| Crystal | Space group | Theory | Remark | E_f [eV atom⁻¹] |
|---|---|---|---|---|
| Sc2AlGa | #123 | r2SCAN+rVV10 | doubtful: it includes the strain energy of another functional's geometry | -0.56 |